At the r²SCAN0 level, ScSbSe3 (space group Pnma) shows a computed band gap of 2.35 eV.
At the HSEsol level, Zn2SnGeO6 (space group R3) shows a computed band gap of 2.81 eV.
At the BLYP level, WRu2Al (space group Fm-3m) shows a density of states within about 0.2 eV of the Fermi energy of 1.113 states/eV per atom and an average electron speed at the Fermi level of 2.282 10⁵ m/s.
In experiments on Pt (Fm-3m), the C44 is 76.5 GPa (single crystal, 300 K). According to DFT (PBEsol), platinum has a c44 of 86.93 GPa.